Calculated properties

BaSrHf2O6 (Fm-3m); GGA-PBE; E$_{form}$ -3.5 eV per atom